## AlAsSeSi (P3m1)
HSE06+D3 results
V/N: 24.3 Å^3/atom

## Ca4AsSeSCl (I-4m2), -1% uniaxial strain along [100]
r2SCAN results
V/N: 25.0 Å^3/atom

## Ba2Mg2AlGa5 intermetallic (C222)
MACE-MPA-0 (machine-learned potential) results
V/N: 24.4 Å^3/atom

## In4Sn intermetallic (C2/m), (001) plane strained biaxially by -0.75%
AM05 results
V/N: 25.6 Å^3/atom